Calculated properties

ZnGaPS (space group P3m1) was studied in r2SCAN meta-GGA, where its volume equals 20 A^3/atom.
Within r2SCAN meta-GGA, Zr2CI2 (space group P-3m1) is found to have a volume of 24 A^3/atom.
Within r2SCAN meta-GGA, Cu7S3Cl4 (space group P3m1) is found to have a volume of 19 A^3/atom.
Within HSE06 hybrid DFT, Cu3OF4 (space group C2/c) is found to have a volume of 12 A^3/atom.